{"compound": "HfO4Ti", "space_group": "P4/nbm", "method": "r²SCAN", "computed direct band gap [eV]": 3.461}
{"compound": "ScPd", "space_group": "Pm-3m", "method": "PBEsol", "compression modulus [GPa]": 125}
{"compound": "Ce2HfO6", "space_group": "P-3m1", "method": "HSE06", "computed direct band gap [eV]": 3.327}
{"compound": "α-quartz GeO2", "space_group": "P3221", "method": "PW91", "formation energy per atom [eV atom⁻¹]": -1.59, "experiment": "formation enthalpy = -1.911 eV/atom (hexagonal, 298 K)"}
{"compound": "SbSiSr", "space_group": "R3", "system": "at 0.5 GPa", "method": "PBEsol", "DOS near EF (about ±0.4 eV) [states/eV per atom]": 0.441}
{"compound": "MnO3Sr", "space_group": "P63/mmc", "system": "ferromagnetic configuration", "method": "PBE", "unit cell dimension a [Å]": 5.482, "c [Å]": 4.883, "density [g/cm3]": 4.980, "mean nearest-neighbour distance [Å]": 2.076}
{"compound": "Ge13Sn3", "space_group": "P3m1", "method": "r2SCAN+SOC", "remark": "doubtful: it includes the strain energy of another functional's geometry", "formation energy per atom [eV atom⁻¹]": 0.07}
{"compound": "PbSe2Zn", "space_group": "P3m1", "method": "LDA (VWN)", "harmonic mean of the directional hole effective masses [m₀]": 0.431}
{"compound": "NiWO4", "space_group": "P2/c", "system": "-1.5% biaxial strain in the (001) plane", "method": "PBE", "net magnetization [Bohr magnetons per atom]": 0.33}
{"compound": "MoReS4", "system": "sheet, +1.5% equibiaxial in-plane strain", "method": "MACE-MPA-0 (machine-learned potential)", "strain energy [meV atom⁻¹]": 8.376, "mean in-plane stress (σxx + σyy)/2 (negative in compression) [N/m]": 2.884}
{"compound": "AuC2N2Na", "space_group": "R-3", "system": "at 5 GPa", "method": "r²SCAN", "unit cell dimension a [Å]": 6.024, "c [Å]": 25.42, "density [g/cm3]": 5.089, "mean nearest-neighbour distance [Å]": 1.501, "smallest first-neighbour distance of sodium [Å]": 2.355, "first-shell Na bond distance (max.) [Å]": 2.423}
{"compound": "NaCl-type LuS", "method": "PBE+D3(BJ)", "DOS near EF (about ±0.2 eV) [states/eV per atom]": 0.398, "⟨vF⟩ [10⁵ m/s]": 9.735, "Hill shear modulus [GPa]": 50.77, "Hill-averaged Young's modulus [GPa]": 132.7, "C11 [GPa]": 297.6, "C12 [GPa]": 22.94}
{"compound": "H2O3Se", "space_group": "P1", "method": "HSE06@PBE", "computed direct band gap [eV]": 6.187}
{"compound": "O6Pb2SnZr", "space_group": "I4/m", "method": "SevenNet-0 (machine-learned potential)", "lowest q = 0 optical phonon frequency ν_opt (minus sign if imaginary) [cm-1]": -84.02}
{"compound": "Al4S2SeTe", "space_group": "P3m1", "system": "P3m1 configuration, 0% heteroatomic pairs", "method": "PBE+D3", "remark": "doubtful: it includes the strain energy of another functional's geometry", "formation energy per atom [eV atom⁻¹]": -0.71}
{"compound": "Pt3Se5Te3Zr", "space_group": "P3m1", "method": "PBE+D3(BJ)", "formation energy per atom [eV atom⁻¹]": -0.60}